Computed values

amorphous SiO2 with 4.1 OH per nm², MoO2Cl2 adsorbed on a full inhibitor layer of (3-aminopropyl)triethoxysilane (bound by APTES + H* → SiC7H18NO2* + C2H6O; 1.4 per nm²), 1.45 nm² cell / r2SCAN+rVV10 (remark: not checked against measurements; one patch of a glass that a learned potential made; the slab has a lower form) / adsorption energy for molecular (undissociated) adsorption, negative if favourable -1.00 eV
a-Al2O3 slab with 7.2 surface OH per nm², MoCl5 adsorbed on a full inhibitor layer of 1-octanethiol (bound by OctSH + OH* → C8H17S* + H2O; 4.5 per nm²), supercell area of 1.11 nm² / HSE06-D3(BJ)//r2SCAN+rVV10 (remark: not checked against measurements; its electronic state is in doubt; one patch of a glass that a learned potential made; the slab has a lower form) / adsorption energy for molecular (undissociated) adsorption, negative if favourable -0.54 eV
Si0.5Ge0.5(100)-(2×1):Cl (1 Cl per dimer atom), SiH2Cl2 adsorbed, supercell area of 1.22 nm² / ωB97M-V//r2SCAN+rVV10 (remark: not checked against measurements; one random arrangement of the alloy) / adsorption energy for molecular (undissociated) adsorption, negative if favourable -0.28 eV
Ru(0001) with 1 ML of H in fcc hollow sites, (dimethylamino)trimethylsilane adsorbed, supercell area of 1.01 nm² / rev-vdW-DF2//r2SCAN+rVV10 (remark: not checked against measurements) / adsorption energy for molecular (undissociated) adsorption, negative if favourable -0.61 eV
clean W(110), MoCl5 adsorbed on a full inhibitor layer of tris(dimethylamino)(methyl)silane (bound by SiMe(NMe2)3 → SiC5H15N2* + C2H6N*; 1.3 per nm²), less one molecule per cell,, supercell area of 1.48 nm² / r2SCAN+rVV10 (remark: not checked against measurements) / adsorption energy for molecular (undissociated) adsorption, negative if favourable -6.91 eV
pristine TiN(100), isopropanol adsorbed, supercell area of 1.16 nm² / rev-vdW-DF2//r2SCAN+rVV10 (remark: not checked against measurements; its electronic state is in doubt) / adsorption energy for molecular (undissociated) adsorption, negative if favourable -0.82 eV
clean Mo(110), MoCl5 adsorbed on a full inhibitor layer of diethyl disulfide (bound by Et2S2 → 2 C2H5S*; 2.6 per nm²), supercell area of 1.54 nm² / optB88-vdW//r2SCAN+rVV10 (remark: not checked against measurements; the adsorbed precursor is ionized, so this holds only at about one per cell) / adsorption energy for molecular (undissociated) adsorption, negative if favourable -2.26 eV
amorphous Si3N4 with 4.3 NH2 and 4.3 NH per nm², bis(tert-butylimido)bis(dimethylamido)molybdenum adsorbed on a full inhibitor layer of acetic acid (bound by AcOH + NH2* → C2H3O2* + NH3; 4.3 per nm²), 1.16 nm² cell / ωB97M-V//r2SCAN+rVV10 (remark: not checked against measurements; crowded by its periodic images; one patch of a glass that a learned potential made; the slab has a lower form) / adsorption energy for molecular (undissociated) adsorption, negative if favourable -1.07 eV
amorphous HfO2 with 6.7 OH per nm², tetrakis(ethylmethylamido)hafnium adsorbed on a full inhibitor layer of aniline (bound by aniline + OH* → C6H6N* + H2O; 4.2 per nm²), less one molecule per cell,, 1.19 nm² cell / r2SCAN+rVV10 (remark: not checked against measurements; crowded by its periodic images; one patch of a glass that a learned potential made) / adsorption energy for molecular (undissociated) adsorption, negative if favourable -0.98 eV